Computed values

compound, symmetry, system, method, remark, paramagnetic-state electron thermal conductivity at 600 K from dynamical mean-field theory [W m-1 K-1]
Fe3GaSi2, P-3m1, "double counting: fixed, bands: r2scan, kelvin: 600", r2SCAN+DMFT at 600 K with a fixed double counting, with mostly assumed scattering, 41.3